{"formula": "IrTe2I", "sg": "Pca2_1, no. 29", "xc": "r2SCAN+rVV10", "calculated bandgap [eV]": 0.9}
{"formula": "Be3O2F2", "sg": "Cmc2_1, no. 36", "xc": "r2SCAN+rVV10", "calculated bandgap [eV]": 8.5}
{"formula": "AlTlSi2S6", "sg": "P1, no. 1", "xc": "DFT-HSE06", "calculated bandgap [eV]": 4.2}
{"formula": "Li3Y2P3", "sg": "R-3m", "xc": "HSE06 with spin-orbit coupling", "calculated bandgap [eV]": 0.2}